amorphous InGaZnO4 (cooled at 3 K/ps), O atom (neighbours Ga at 1.88 Å (which has 4 O), Zn at 2.00 Å (3 O), Zn at 2.10 Å (4 O), In at 2.18 Å (5 O); 2.97 Å from the defect) at an O vacancy (charge +2; the missing O was bonded to 1 In, 1 Ga and 2 Zn; nearest metals Zn at 2.2 Å, In at 2.5 Å, Ga at 2.7 Å, Zn at 3.0 Å and In at 3.5 Å) / LAK on r²SCAN geometries (remark: such values missed their lab check; a learned potential made the glass; includes a lasting rearrangement of the glass) / ¹⁷O quadrupole coupling C_Q (eQV_zz/h) -2.19 MHz / electric-field-gradient (EFG) asymmetry η 0.54